DFT results

With PBEsol, we obtain for Co4Pd3Ni3 in P3m1 (ε_[11-20] = +2%, uniaxial) a mean density of states in a window of roughly ±0.2 eV centred on EF of 1.157 states/eV per atom, a spin polarisation in the vicinity of the Fermi level of -68.49 %, a maximum local spin moment of 1.891 μB, a total energy per atom referenced to zero strain of 3.474 meV per atom and a σ (uniaxial, tension positive) of 4.392 GPa. Calculations on ZnInSnN3 in Cc with r2SCAN yield a CBM effective mass of 0.04 m0. With mBEEF, we obtain for Ti3Nb3Ge2Si in P-62m a heat of formation of -0.6 eV per atom. With DSH, we obtain for Tl2SeCl4Br2 in I4/mmm (-3% (001) biaxial strain) a calculated band gap Eg of 3.5 eV. With PBEsol, we obtain for CaHfN2O8 in P-3 (remark: doubtful) a CBM effective mass of 3.65 m0. Calculations on V7Co in Pm-3 with mBEEF yield a mean density of states in a window of roughly ±0.2 eV centred on EF of 1.146 states/eV per atom. With TASK, we obtain for In3S4 in Fd-3m (-2% biaxial strain in the (001) plane) a mean density of states in a window of roughly ±0.4 eV centred on EF of 0.333 states/eV per atom. Calculations on WCuAl in Imma with PBEsol yield a cell volume per atom of 13 Å3/atom.